With r2SCAN ΔSCF, we obtain for a defect pair of antisite arsenic on the gallium sublattice and beryllium on the gallium site in GaAs (charge +1, atom: As with 4 As at 2.48 to 2.49 Å, part of the defect) (remark: such values missed their lab check; one k-point can split like atoms by about 0.3 eV) an initial-state component of the arsenic 3d XPS chemical shift, referenced to the defect-free host of 2.39 eV.